With r2SCAN+rVV10, we obtain for a surface N atom (bonded to 2 H and 3 Ti; donating 2 H bonds to O; 0.1 Å above the adsorbate-free surface's top heavy atom) beside reacted MeSO3H (split into CH3O3S (with no bond to the surface) and H (on N)) on NH-terminated TiN(111) (1 ML of NH on the sites of the next N layer) (coverage 1.08 per nm²) (remark: an idealized termination; other products may be lower) a r(N-H) of 1.03 Å, a minimum bond distance r_min(N–Ti) of 2.09 Å, a distance from N to its farthest bonded Ti neighbor of 2.20 Å and a H-to-acceptor separation in the shortest hydrogen bond donated to oxygen of 1.95 Å. With RPBE//rev-vdW-DF2, we obtain for the transfer of one hydrogen atom from AlH(CH3)2* to the surface, leaving Al(CH3)2*, on IrAl(110) (Al/Ir-terminated, 7.8 preadsorbed CH3/nm²) (1.02 nm² cell) (remark: the surface itself rearranges; the layer rearranges into a higher form than its reference, and a lower one may exist; the clean surface was searched harder than the layer; it binds differently on the clean surface; the clean surface's value is doubtful) a transition-state energy relative to that on the clean surface, both referenced to the gas phase of 3.76 eV. With PBEsol on HSE06 geometries, we obtain for the sulfur–nitrogen complex (S_C–N_i) in 4H-silicon carbide (space group P6_3mc, #186) (4H polytype, charge 0, spin 1/2, on the hexagonal site of C, about C1 symmetry, nucleus: C with 4 Si at 1.88 to 1.89 Å, 3.58 Å from the atom with the most spin) (remark: this charge is never the stable one) an isotropic HFCC for ¹³C of 33.4 MHz, an anisotropic ¹³C HFC A_aniso (A∥ = A_iso + 2A_aniso) of 0.14 MHz and a local spin population from Voronoi analysis of 0.006 electrons. Calculations on the calcium–sulfur complex (CaGa–SN) in alpha-gallium(III) nitride (in its lowest form at each charge) with DD-r2SCAN (remark: not checked against measurements) yield a lowest principal value of the elastic dipole tensor for q = +1, E_F = E_VBM (positive = expansive) of 21.7 eV, a middle principal elastic dipole moment at charge +1, Fermi level at VBM (sign convention: positive expands the crystal) of 33.0 eV and a largest eigenvalue of the defect force-dipole tensor at charge +1, with the Fermi level at the valence band edge (positive when the defect expands the lattice) of 33.8 eV. With hybrid DFT (HSE06), we obtain for the boron–vacancy complex (BN–VN) in h-boron nitride (space group P6_3/mmc, #194) (at the measured lattice, charge 0, spin 1/2, about Cs symmetry, nucleus: N with 3 B at 1.39 to 1.44 Å, 2.51 Å from the atom with the most spin) a p-orbital spin population in the atom's PAW sphere of 0.025 electrons. Calculations on the aqueous conversion of [Ce(H2PO4)2(H2O)6]⁺ (square antiprismatic, doublet, ligand bound by 2 phosphoryl O, protonated at phosphoryl O ×4) to [Ce(H2PO4)2(H2O)5]⁺ (capped trigonal prismatic, doublet, ligand bound by 2 phosphoryl O, protonated at phosphoryl O ×4) (balanced by liquid water; ligand, in any protonation state: phosphate) with r2SCAN-D4/SMD//B3LYP-D4 with no outer waters (remark: not checked against measurements; Ce's f orbital was held fixed, which can move it by several kJ/mol) yield a change in standard Gibbs free energy at 25 °C of 10.6 kJ/mol. With r2SCAN molecular dynamics, we obtain for a primary N recoil in disilicon dinitride oxide (sinoite structure, axes c < b < a, bonded to 3 Si, 200-atom cell at 0 K, kicked along [0.71 -0.33 1], 32° from pointing at a bonded neighbour, on a line that passes 0.9 Å from the Si atom 1.4 Å ahead, one trajectory after a recoil of 29.7 eV) a shortest O-Si interatomic distance in the supercell during the trajectory of 1.44 Å and a Si–Si distance of closest approach in the simulation cell of 2.36 Å. Calculations on CCHCHCHC* → CHCHC* + CHC* on the Al/Cu-terminated θ-CuAl2(101) surface with harmonic transition-state theory on r2SCAN+rVV10//rev-vdW-DF2 (remark: the same calculation in rev-vdW-DF2 missed its lab check on barriers; the barrier may be too low, as DFT didn't follow the whole path) yield a lg(k_fwd/s⁻¹) at 200 °C of 0.5, a lg(k_fwd/s⁻¹) at 300 °C of 2.8, a lg(k_fwd/s⁻¹) at 400 °C of 4.5 and a log10 of the reverse rate constant in s⁻¹ at 300 °C, per site at unit coverages of 6.0. Calculations on the gas-phase abstraction MoH2(EtCp)2 + H → MoH(EtCp)2 + H2 with collision theory for hard spheres 5 Å across (remark: not checked against measurements; no saddle was found, and the real rate may be far lower) yield a log10 rate constant (upper bound, cm3 molecule-1 s-1, 100 °C, high-P limit) of -8.7, a log10 rate constant (upper bound, cm3 molecule-1 s-1, 200 °C, high-P limit) of -8.6, a log10 rate constant (upper bound, cm3 molecule-1 s-1, 300 °C, high-P limit) of -8.6 and a log10 rate constant (upper bound, cm3 molecule-1 s-1, 400 °C, high-P limit) of -8.5. Calculations on N(SiH3)3 on a clean Ni(111) surface (coverage 1.20 per nm², intact) with r2SCAN+rVV10 (remark: at best metastable, as a reacted form is lower in r2SCAN+rVV10) yield a shortest bond from adsorbate Si to surface Ni of 2.24 Å, a shortest bond from adsorbate N to surface Ni of 2.12 Å, a shortest bond from adsorbate H to surface Ni of 1.54 Å, a largest Si-H bond length change upon adsorption of 0.246 Å and a largest Si-N bond length change upon adsorption of 0.061 Å. With hybrid DFT (HSE06), we obtain for an O vacancy near the interface of HfO2 on Si(001) (1.1 Å into the amorphous HfO2 from interface 1, the upper (001) face of Si against HfO2) (remark: one site in one model; shallow levels aren't counted) a thermodynamically stable charge state across the entire band gap of Si of 0.00 e. With rev-vdW-DF2, we obtain for the reaction Al(N(CH3)2)2I* → Al(N(CH3)2)2* + I* on Al-terminated D023-ZrAl3(110) (remark: this method puts whole depositions too far uphill) a ΔE of reaction with adsorbates at infinite separation of -0.08 eV. Calculations on a regular Al-O bond near the interface of amorphous Al2O3 on SnO(001) (0.4 Å into the amorphous Al2O3 from interface 1, total charge 0, reaction: Al-O + HF → Al-F + H-O) with r2SCAN+rVV10 (remark: one path at one site in one model; the bonds that change differ from those named; an end point may not be fully relaxed; may include a change elsewhere in the stack; the path dips below its start; not checked against measurements) yield an E_IS − E(site⁰) − E(HF, gas) of -0.15 eV. With r2SCAN with HSE06 band edges, we obtain for a boron interstitial (B_i) in Aurivillius-phase SBT (space group Cmc2_1, #36) (in the growth that favours it most, with chemical potentials relative to the elements of -3.26 eV for B) (remark: a lower state may be missing; not checked against measurements) a formation energy at the VBM for charge state +3 of -6.59 eV, a formation energy at the VBM for charge state +1 of 0.51 eV and a defect formation energy with E_F halfway between the VBM and CBM of -0.94 eV. With DFT (r2SCAN), we obtain for helium diffusing interstitially in ruthenium monosilicide (space group Pm-3m, #221) (at the highest saddle for diffusion in three dimensions, He next to 2 Ru and 3 Si) a He Bader charge of -0.14 e and a volume of the He atom's Bader basin of 3.3 Å3. Calculations on CH3N(CH)CH3 adsorbed on Al/Ru-terminated RuAl(110) with r2SCAN+rVV10//rev-vdW-DF2 (remark: the same calculation in rev-vdW-DF2 missed its lab check; the slab's lower magnetic state isn't used) yield a formation energy (gas-phase references: CH4, NH3, H2) of 2.49 eV.